First-principles data

crystalline ScTiN₂ on top of a-ZrO₂ / r2SCAN with HSE06 band edges (remark: a learned potential made the glass; doubtful) / hole Schottky barrier 4.229 eV
Pm3̄m Mg₃NF₃ (100)/P4/nmm tin monoxide (001) / r2SCAN+rVV10 / W_sep 0.29 J/m2 / d_min (film–substrate) 3.43 Å / interface dipole potential -0.16 eV
GaS on SnSb2Te4 / r2SCAN+rVV10 with HSE06 band edges (remark: this method failed a lab check: barrier for holes) / valence band discontinuity ΔE_v (positive if higher in SnSb₂Te₄) 1.792 eV
Co substituting for Ni at the NiGe(001)/Ge(001) interface, 1.03·10¹⁴ at./cm² / r²SCAN (remark: the contact is strongly strained; an idealized interface; this method failed its lab check) / ΔE_seg (NiGe bulk → interface) -0.07 eV
Al0.9375Ga0.0625N/Al0.375Ga0.625N on Al0.375Ga0.625N(0001) / HSE06 + spin-orbit coupling / conduction band discontinuity ΔE_c (positive if higher in Al₀.₃₇₅Ga₀.₆₂₅N) -0.812 eV / calculated E_g(Al₀.₉₃₇₅Ga₀.₀₆₂₅N) 5.132 eV / calculated E_g(Al₀.₃₇₅Ga₀.₆₂₅N) 4.030 eV
I4̄2d silica (001) (distorted by relaxation)/Fm3̄m tantalum nitride (100) / r2SCAN+rVV10 (remark: this method missed its lab check) / bulk static ε_r of the film material along the surface normal 4.02 / bulk ε_∞,zz of the film material (z along the film normal) 2.21
Os₃Ta on top of a-Al₂O₃ / r²SCAN (remark: a learned potential made the glass; this method failed a lab check: effective work function on HfO₂) / EWF 4.481 eV
C_Si at the SiO₂/Si(001) interface, interface model with a dimer, 1.69·10¹⁴ at./cm² / r²SCAN (remark: energies inside the oxide are probably several eV too high; an idealized interface; this method failed its lab check) / energy of an interstitial in bulk SiO₂ relative to the main interface site 3.74 eV
β-(AlₓGa₁₋ₓ)₂O₃ (x = 0.125)–β-(AlₓGa₁₋ₓ)₂O₃ (x = 0.375) heterointerface grown on β-Al₀.₇₅Ga₁.₂₅O₃(2̄01) / a dielectric-dependent hybrid + spin-orbit coupling (remark: this method failed a lab check: barrier for holes) / valence band discontinuity ΔE_v (positive if higher in β-Al₀.₂₅Ga₁.₇₅O₃) 0.117 eV
I4/mmm TaNi₂ (001)/P4/nmm zirconium silicon sulfide (001) / r2SCAN+rVV10 / W_sep 2.00 J/m2 / d_min (film–substrate) 2.08 Å / ΔΦ (TaNi₂ relative to ZrSiS) 0.44 eV
AgMg(110) on C(0001) (graphite structure) / r2SCAN+rVV10 (remark: this method failed its lab check) / W_sep 0.32 J/m2 / work of adhesion (capped at twice the metal surface energy) 0.32 J/m2 / equilibrium contact angle 135 deg
I4/mcm cobalt distannide (110)/P4/nmm SrTiN₂ (001) Schottky contact / r2SCAN+rVV10 with HSE06 band edges (remark: this method failed a lab check: a barrier's change between two metals on one substrate) / electron Schottky barrier 0.53 eV / hole Schottky barrier 1.39 eV
lithium/SiGe (110) Schottky contact / r2SCAN with HSE06 band edges / electron Schottky barrier 0.42 eV / hole Schottky barrier 0.62 eV
MgB2 on Si(110) / r²SCAN / interfacial energy 0.75 J/m2
YIn/germanium (001) Schottky contact / r2SCAN with HSE06 band edges (remark: this method failed its lab check) / electron Schottky barrier 0.35 eV / hole Schottky barrier 0.30 eV
Pna2₁ cadmium diphosphide (100) deposited on Pbcm thallium fluoride (100) / r2SCAN+rVV10 with HSE06 band edges / valence band discontinuity ΔE_v (positive if higher in CdP₂) 1.46 eV / conduction band discontinuity ΔE_c (positive if higher in CdP₂) 0.08 eV